## NaLi2Rh3O6 (space group R-3)
DFT (r2SCAN) results
hole mass (harmonic mean over directions): 2.467 m_e

## C8H6N2O2Se4 (space group P-1), +1.6% biaxial strain in the (100) plane
r2SCAN+D3(BJ) results
lattice constant b: 6.091 Å
lattice constant c: 10.81 Å
density: 2.722 g/cm³
mean distance to the nearest neighbour: 1.320 Å
shortest distance from N to its first shell of neighbours: 1.359 Å
longest distance from N to its first shell of neighbours: 1.456 Å